Calculated properties

r²SCAN gives Rh-site Hf at the energy barrier top for 1/6[11-2] shear on (111) in Rh in Fm-3m a Bader charge of Hf at the site nearest the fault plane of 1.77 e, a nearest-neighbour distance of Hf at the site closest to the fault plane of 2.66 angstrom, a QTAIM charge of Hf at a site remote from the fault of 1.76 e, a shortest interatomic distance to Hf at a site far from the fault of 2.705 angstrom and a defect relaxation volume away from the fault, in the bulk-like region of 5.5 Å^3. r²SCAN predicts that a Hf atom (bonded to 6 O at 2.02 to 2.21 Å; 5.4 Å into the amorphous HfO2 from the electrode's outer plane) in a stack of a-HfO2 between two TiN(001) contacts (remark: one small model of the interface; the stack has a lower, rebuilt form) has a ground-state Bader charge of Hf of 2.69 e. r2SCAN on r2SCAN+rVV10 geometries gives a Hf atom (in C6H20HfN3O3Zr; bonded to 3 O, and to 2 O of the surface) of the adsorbed product of the step Hf-O-H* + Zr(NMe2)4 → Hf-O-Zr(NMe2)3* + HNMe2 (earlier: HfCl4 binds at O-H and loses Cl as HCl, then H2O replaces the grafted group's Cl with OH, releasing HCl (three times)) on (101) surface of α-cristobalite SiO2 with a single-silanol density of 4.9 nm⁻² (0.61 nm⁻² coverage) (remark: the product may have lower forms) a ground-state Bader charge of Hf of 2.60 e. r2SCAN on r2SCAN+rVV10 geometries gives a surface Hf atom (bonded to 6 O, and to O of the adsorbate; 3.2 Å below the adsorbate-free surface's top heavy atom) beside reacted HCOOH (split into CHO2 (on Hf) and H (on O)) on HfO2 (amorphous, 6.7 surface OH per nm²) (0.84 nm⁻² coverage) (remark: one small patch, and a learned potential made the glass; other products may be lower) a ground-state Bader charge of Hf of 2.65 e and a Bader charge on core-ionised Hf, counting the hole's positive charge of 2.80 e.